Calculated properties

intermetallic Sc5FeZn4 (110) surface (P4/mmm, no. 123), 6.8 Å thick layer
functional: r2SCAN
density of states within about 0.2 eV of the Fermi level: 0.854 states/eV per atom
largest spin moment on one atom: 2.720 μB

Sc2InSe (scandium indium selenide) (R-3m, no. 166), (11-20) facet, 5.4 Å thick layer
functional: HISS
density of states within about 0.2 eV of the Fermi level: 0.520 states/eV per atom

intermetallic Nb5Mo3 (P4/mmm, no. 123)
functional: HSE06
density of states within about 0.2 eV of the Fermi level: 0.711 states/eV per atom

intermetallic Ca2Pd3 (Cmce, no. 64)
functional: PBEsol
density of states within about 0.2 eV of the Fermi level: 0.311 states/eV per atom
shear modulus (Hill average): 29.49 GPa
Young's modulus (Hill average): 78.63 GPa
Poisson's ratio (Hill average): 0.333
longitudinal speed of sound in a polycrystal: 4.278 km/s
transverse speed of sound in a polycrystal: 2.140 km/s

intermetallic Ti2NbIn (001) surface (Cmcm, no. 63), 7.1 Å thick layer
functional: HSE06
density of states within about 0.2 eV of the Fermi level: 0.922 states/eV per atom

intermetallic FeNi6 (10-11) surface (R-3, no. 148), 4.1 Å thick layer
functional: HSE06
density of states within about 0.2 eV of the Fermi level: 0.251 states/eV per atom
largest spin moment on one atom: 3.308 μB

intermetallic MoCo8 (100) surface (I4/mmm, no. 139), 14.9 Å thick layer
functional: PBEsol
density of states within about 0.2 eV of the Fermi level: 1.214 states/eV per atom
spin polarisation near the Fermi level: -62.23 %
largest spin moment on one atom: 1.793 μB

BaPdGe2 (barium palladium germanide) (R-3m, no. 166)
functional: vdW-DF3-opt1
density of states within about 0.2 eV of the Fermi level: 0.362 states/eV per atom
mean Fermi velocity: 5.567 10⁵ m/s

intermetallic SrIrNiZn (R3m, no. 160)
functional: PBEsol
density of states within about 0.2 eV of the Fermi level: 0.551 states/eV per atom
mean Fermi velocity: 3.715 10⁵ m/s
shear modulus (Hill average): 33.31 GPa
Young's modulus (Hill average): 88.15 GPa
elastic constant C11: 205.2 GPa
elastic constant C12: 94.55 GPa

intermetallic Ba2Ag (100) surface (I4/mmm, no. 139), 12.2 Å thick layer
functional: r2SCAN
density of states within about 0.2 eV of the Fermi level: 0.929 states/eV per atom

GdNi4As2 (gadolinium nickel arsenide) (P42/mnm, no. 136), (001) facet, 9.3 Å thick layer
functional: HSE12s
density of states within about 0.2 eV of the Fermi level: 0.158 states/eV per atom
spin polarisation near the Fermi level: 77.88 %
largest spin moment on one atom: 7.199 μB

Hf5Zr2N2 (C2/m)
functional: r²SCAN+SOC
density of states within about 0.2 eV of the Fermi level: 0.835 states/eV per atom